{"compound": "Ba3Al3Si2GeH3", "space_group": "R3", "method": "DFT-PBEsol", "formation energy [eV/atom]": -0.52}
{"compound": "GaB₂N₂P", "space_group": "P3m1, No. 156", "system": "same cell size and shape as AlB₂N₂P", "method": "DFT-PBEsol", "hole mass (harmonic mean over directions) [m_e]": 0.370}
{"compound": "alpha-beryllium sulfate", "method": "GW (G₀W₀@PBE)", "theoretical smallest direct gap [eV]": 10.50}
{"compound": "AlAg", "space_group": "P6₃/mmc, No. 194", "method": "DFT-PBEsol", "electrons' mean free path at 300 K [nm]": 11.28}